First-principles data

[r²SCAN+rVV10] BTe in P3̄m1: E_form = 0.14 eV per atom
[r²SCAN+U+rVV10] RuSiO₆ in P3̄: E_form = -1.38 eV per atom
[r²SCAN+rVV10] CrK₂Se₃ in C2/c: E_form = -1.04 eV per atom
[r²SCAN+rVV10] Ir₄OS₇ in P2/m: E_form = -0.51 eV per atom
[DFT (r2SCAN)] MoPdBa₂Te₄ in P1̄: E_form = -1.16 eV per atom
[DFT (r2SCAN)] Pt₃RhCo₄ in Pmm2: E_form = -0.11 eV per atom
[DFT (r2SCAN)] YPdSbO5 in P21/c, no spin: E_form = -2.02 eV per atom
[DFT (r2SCAN)] Cs2Hg3Sn2 in I213: E_form = -0.25 eV per atom
[DFT (r2SCAN)] RuCa₂O₅ in P1̄: E_form = -2.11 eV per atom
[r²SCAN+U+rVV10] NiBi₂O₅ in P1̄: E_form = -1.17 eV per atom
[DFT (r2SCAN)] Zr₂YSe in P4/nmm: E_form = -0.90 eV per atom
[DFT (r2SCAN)] Nb₂MgSi in P4₂/n: E_form = -0.28 eV per atom